Calculated properties

Calculations on the aqueous conversion of [Cu(CH3O3S)(H2O)5]⁺ (octahedral, doublet, ligand bound by 1 sulfuryl O) to [Cu(CH3O3S)(H2O)4]⁺ (square pyramidal, doublet, ligand bound by 1 sulfuryl O) (balanced by liquid water; ligand, in any protonation state: methanesulfonate) with ωB97M-V/SMD//B3LYP-D4 with no outer waters (remark: not checked against measurements) yield a standard Gibbs free energy change at 25 °C of 4.4 kJ mol⁻¹.
With LC-ωPBE-D3(BJ)/SMD//B3LYP-D4 with no outer waters, we obtain for the aqueous conversion of [Ni(OH)2(H2O)4]⁺ (octahedral, doublet) to [Ni(OH)2(H2O)3]⁺ (square pyramidal, doublet) (balanced by liquid water) (remark: not checked against measurements) a standard Gibbs free energy change at 25 °C of 8.9 kJ mol⁻¹.
Calculations on the aqueous conversion of [CuF(OH)(H2O)3] (square pyramidal, doublet) to [CuF(OH)(H2O)4] (octahedral, doublet) (balanced by liquid water) with r2SCAN-D4/SMD//B3LYP-D4 with no outer waters (remark: not checked against measurements) yield a standard Gibbs free energy change at 25 °C of 5.9 kJ mol⁻¹.
With ωB97M-V/SMD//B3LYP-D4 with no outer waters, we obtain for the aqueous conversion of [RuO2(H2O)4]²⁺ (octahedral, triplet) to [RuO(OH)2(H2O)3]²⁺ (octahedral, singlet) (balanced by liquid water) (remark: not checked against measurements) a standard Gibbs free energy change at 25 °C of 20.3 kJ mol⁻¹.
With LC-ωPBE-D3(BJ)/SMD//B3LYP-D4 with no outer waters, we obtain for the aqueous conversion of [Ti(C3H2O4)(OH)3(H2O)]⁻ (distorted octahedral, singlet, ligand bound by 2 carboxyl O) to [TiO(C3H2O4)(OH)(H2O)]⁻ (square pyramidal, singlet, ligand bound by 2 carboxyl O) (balanced by liquid water; ligand, in any protonation state: malonate) (remark: not checked against measurements) a standard Gibbs free energy change at 25 °C of -5.5 kJ mol⁻¹.
Calculations on the aqueous conversion of [Cu(C5H7O2)(OH)]⁻ (T-shaped, singlet, ligand bound by 2 carbonyl O) to [Cu(C5H7O2)(OH)]⁻ (linear, singlet, ligand bound by 1 carbonyl O) (ligand, in any protonation state: acetylacetonate) with r2SCAN-D4/SMD//B3LYP-D4 with no outer waters (remark: not checked against measurements) yield a standard Gibbs free energy change at 25 °C of 4.9 kJ mol⁻¹.
With ωB97M-V/SMD//B3LYP-D4 with no outer waters, we obtain for the aqueous conversion of [Fe(C6H4O2)(OH)(H2O)3] (distorted octahedral, sextet, ligand bound by 2 phenolic O) to [Fe(C6H5O2)(OH)2(H2O)3] (octahedral, sextet, ligand bound by 1 phenolic O, protonated at phenolic O) (balanced by liquid water; ligand, in any protonation state: catecholate) (remark: not checked against measurements) a standard Gibbs free energy change at 25 °C of 19.8 kJ mol⁻¹.
Calculations on the aqueous conversion of [Zn(C2O4)(OH)(H2O)2]⁻ (distorted trigonal bipyramidal, singlet, ligand bound by 2 carboxyl O) to [Zn(C2O4)(OH)(H2O)]⁻ (tetrahedral, singlet, ligand bound by 2 carboxyl O) (balanced by liquid water; ligand, in any protonation state: oxalate) with PBE0-D3(BJ)/SMD//B3LYP-D4 with no outer waters (remark: not checked against measurements) yield a standard Gibbs free energy change at 25 °C of -6.0 kJ mol⁻¹.